Computed values

KNa2Bi (Fm-3m, No. 225)
functional: r2SCAN+rVV10
enthalpy of formation: -0.53 eV atom⁻¹